α-cristobalite SiO2(101) with 4.9 single silanols per nm², etch step (*O)3SiF + HF(g) + HF(g) → (*O)2SiF2 + *OH + HF(g) (HF breaking the Si-O back bond, with a second HF as the proton's relay), 1.63 nm² cell by ωB97M-V//r2SCAN+rVV10 (remark: r2SCAN+rVV10 missed its lab check on barriers) -> energy barrier from the adsorbed state 1.52 eV, TS energy relative to separated reactants 0.38 eV, reverse activation energy from the adsorbed products 0.63 eV